Q: What does MACE-MPA-0 (machine-learned potential) give for the neutral Pd vacancy (next to 8 Au, 2 Mg and 2 Pd) in monoclinic Mg₂Pd₅Au₅ (C2/m) (36-atom cell, from the pure elements)?
A: The defect formation energy is 0.97 eV.